Simulation summary

We ran PBEsol on La2LuSnN (lanthanum lutetium tin nitride) [P4/mmm] and found that its C33 is 166.6 GPa, its C44 is 54.64 GPa, its directionally averaged bare plasma frequency is 3.904 eV, its in-plane Drude plasma frequency is 3.910 eV, its Drude ħω_p (c-axis component) is 3.891 eV and its ρ × λ (directional average) is 13.91 10⁻¹⁶ Ω m².
We ran PBEsol on HfTiCu4In2 [P4/mmm] and found that its C33 is 170.6 GPa, its C44 is 88.41 GPa, its Poisson's ratio (Voigt–Reuss–Hill average) is 0.325, its polycrystalline P-wave velocity is 4.651 km/s, its polycrystalline transverse sound velocity is 2.369 km/s and its ΘD (elastic) is 319.1 K.
When TiIr3 intermetallic [P63/mmc] is calculated with PBEsol, the C33 is 609.4 GPa, the C44 is 143.8 GPa, the Poisson's ratio (Voigt–Reuss–Hill average) is 0.270, the polycrystalline P-wave velocity is 5.482 km/s, the polycrystalline transverse sound velocity is 3.077 km/s and the ΘD (elastic) is 421.8 K.
When IrPtCu6 intermetallic [P4/mmm] is calculated with PBEsol, the C33 is 248.6 GPa, the C44 is 104.5 GPa, the Poisson's ratio (Voigt–Reuss–Hill average) is 0.363, the polycrystalline P-wave velocity is 4.728 km/s, the polycrystalline transverse sound velocity is 2.194 km/s and the ΘD (elastic) is 319.5 K.
When YPd5Ge (yttrium palladium germanide) [P4/mmm] is calculated with PBEsol, the C33 is 236.7 GPa, the C44 is 63.30 GPa, the Poisson's ratio (Voigt–Reuss–Hill average) is 0.326, the polycrystalline P-wave velocity is 4.867 km/s, the polycrystalline transverse sound velocity is 2.474 km/s and the ΘD (elastic) is 324.9 K.
We ran r2SCAN on WFe5 intermetallic [P-62m] and found that its C33 is 606.9 GPa, its C44 is 160.4 GPa, its Poisson's ratio (Voigt–Reuss–Hill average) is 0.282, its polycrystalline P-wave velocity is 6.716 km/s, its polycrystalline transverse sound velocity is 3.699 km/s and its ΘD (elastic) is 553.2 K.
We ran HSE06 on MgLaGa2 intermetallic [P4/mmm] and found that its C33 is 110.5 GPa, its C44 is 47.04 GPa, its Poisson's ratio (Voigt–Reuss–Hill average) is 0.201, its polycrystalline P-wave velocity is 4.525 km/s, its polycrystalline transverse sound velocity is 2.767 km/s and its ΘD (elastic) is 318.5 K.
We ran HSE06 on BaNiZnAl2 [I4mm] and found that its C33 is 43.26 GPa, its C44 is 34.48 GPa, its Poisson's ratio (Voigt–Reuss–Hill average) is 0.302, its polycrystalline P-wave velocity is 3.581 km/s, its polycrystalline transverse sound velocity is 1.906 km/s and its ΘD (elastic) is 227.6 K.
We ran PBEsol on Ta2HfW5 [P-4m2] and found that its C33 is 377.7 GPa, its C44 is 91.07 GPa, its Poisson's ratio (Voigt–Reuss–Hill average) is 0.332, its polycrystalline P-wave velocity is 4.585 km/s, its polycrystalline transverse sound velocity is 2.302 km/s and its ΘD (elastic) is 301.8 K.
When chalcopyrite LiGaSe2 is calculated with HISS+SOC, the C33 is 61.02 GPa, the C44 is 31.85 GPa, the maximum phonon frequency at Γ (simulation cell) is 345.0 cm-1, the Poisson's ratio (Voigt–Reuss–Hill average) is 0.287, the polycrystalline P-wave velocity is 4.078 km/s and the polycrystalline transverse sound velocity is 2.229 km/s.
We ran PBEsol on CsN3 (cesium nitride) [R-3m] and found that its C33 is 28.67 GPa, its C44 is 1.91 GPa, its Poisson's ratio (Voigt–Reuss–Hill average) is 0.403, its polycrystalline P-wave velocity is 2.541 km/s, its polycrystalline transverse sound velocity is 1.025 km/s and its ΘD (elastic) is 115.4 K.
We ran LC-ωPBE on BaCaOSe [P63mc] and found that its C33 is 66.26 GPa, its C44 is 25.84 GPa, its Poisson's ratio (Voigt–Reuss–Hill average) is 0.317, its polycrystalline P-wave velocity is 4.256 km/s, its polycrystalline transverse sound velocity is 2.203 km/s and its ΘD (elastic) is 243.4 K.
We ran PBEsol on Mg2B (magnesium boride) [P-3m1] and found that its C33 is 101.4 GPa, its C44 is 18.39 GPa, its directionally averaged bare plasma frequency is 6.107 eV, its in-plane Drude plasma frequency is 6.456 eV, its Drude ħω_p (c-axis component) is 5.340 eV and its ρ × λ (directional average) is 12.26 10⁻¹⁶ Ω m².
When Zn2Ga3InO8 (zinc gallium indium oxide) [R-3m] is calculated with PBEsol, the C33 is 319.5 GPa, the C44 is 66.48 GPa, the Poisson's ratio (Voigt–Reuss–Hill average) is 0.310, the polycrystalline P-wave velocity is 6.574 km/s, the polycrystalline transverse sound velocity is 3.448 km/s and the ΘD (elastic) is 517.2 K.
We ran PBEsol on TaTiSi2P2 [P4mm] and found that its C33 is 379.2 GPa, its C44 is 45.01 GPa, its directionally averaged bare plasma frequency is 3.722 eV, its in-plane Drude plasma frequency is 4.324 eV, its Drude ħω_p (c-axis component) is 2.044 eV and its ρ × λ (directional average) is 20.47 10⁻¹⁶ Ω m².
When Rh4Pt intermetallic [I4/m] is calculated with PBEsol, the C33 is 457.0 GPa, the C44 is 194.0 GPa, the Poisson's ratio (Voigt–Reuss–Hill average) is 0.270, the polycrystalline P-wave velocity is 5.908 km/s, the polycrystalline transverse sound velocity is 3.318 km/s and the ΘD (elastic) is 458.3 K.
We ran PBEsol on LaYAl2In2 [P-3m1] and found that its C33 is 82.23 GPa, its C44 is 63.30 GPa, its directionally averaged bare plasma frequency is 3.914 eV, its in-plane Drude plasma frequency is 3.532 eV, its Drude ħω_p (c-axis component) is 4.583 eV and its ρ × λ (directional average) is 17.30 10⁻¹⁶ Ω m².
We ran PBEsol on KNa2SbO4 [I-42m] and found that its C33 is 33.03 GPa, its C44 is 18.80 GPa, its Poisson's ratio (Voigt–Reuss–Hill average) is 0.310, its polycrystalline P-wave velocity is 4.162 km/s, its polycrystalline transverse sound velocity is 2.184 km/s and its ΘD (elastic) is 286.4 K.
When V2Co intermetallic [I4/mcm] is calculated with BEEF-vdW, the C33 is 356.9 GPa, the C44 is 67.30 GPa, the Poisson's ratio (Voigt–Reuss–Hill average) is 0.358, the polycrystalline P-wave velocity is 6.415 km/s, the polycrystalline transverse sound velocity is 3.013 km/s and the ΘD (elastic) is 432.8 K.
When SrTa2Si2C [P4/mmm] is calculated with SOGGA11, the C33 is 172.1 GPa, the C44 is 72.36 GPa, the Poisson's ratio (Voigt–Reuss–Hill average) is 0.254, the polycrystalline P-wave velocity is 5.274 km/s, the polycrystalline transverse sound velocity is 3.027 km/s and the ΘD (elastic) is 378.0 K.
We ran PBEsol on Ti4InC2S [P-6m2] and found that its C33 is 303.0 GPa, its C44 is 119.8 GPa, its Poisson's ratio (Voigt–Reuss–Hill average) is 0.196, its polycrystalline P-wave velocity is 7.568 km/s, its polycrystalline transverse sound velocity is 4.652 km/s and its ΘD (elastic) is 643.7 K.
When ScGaF6 [R-3] is calculated with PBEsol, the C33 is 80.32 GPa, the C44 is 35.27 GPa, the Poisson's ratio (Voigt–Reuss–Hill average) is -0.070, the polycrystalline P-wave velocity is 4.055 km/s, the polycrystalline transverse sound velocity is 2.960 km/s and the ΘD (elastic) is 393.8 K.
When magnesite (MgCO3) [R-3c] (at 10 GPa) is calculated with PBEsol, the C33 is 198.9 GPa, the C44 is 74.20 GPa, the Poisson's ratio (Voigt–Reuss–Hill average) is 0.282, the polycrystalline P-wave velocity is 9.094 km/s, the polycrystalline transverse sound velocity is 5.013 km/s and the ΘD (elastic) is 811.8 K. When MgCO3 (R-3c) at ambient pressure is measured, the Poisson's ratio is 0.25 and the Debye temperature is 746.8 K (single crystal, 298 K, from elastic constants, Hill average from single-crystal elastic constants, ultrasonic pulse). When MgCO3 (calcite type, R-3c) at ambient pressure is measured, the transverse speed of sound is 4.751 km/s (298 K, Hill average of single-crystal stiffnesses, ultrasonic pulse). When MgCO3 (magnesite, R-3c) at ambient pressure is measured, the C33 is 156 GPa, the C44 is 54.8 GPa (298 K) and the longitudinal speed of sound is 8.2 km/s.
When CrTaAs2 (chromium tantalum arsenide) [P-3m1] is calculated with PBEsol, the C33 is 206.9 GPa, the C44 is 149.3 GPa, the maximum phonon frequency at Γ (simulation cell) is 266.3 cm-1, the largest atomic spin magnetic moment is 2.490 μ_B, the Poisson's ratio (Voigt–Reuss–Hill average) is 0.270 and the polycrystalline P-wave velocity is 4.949 km/s.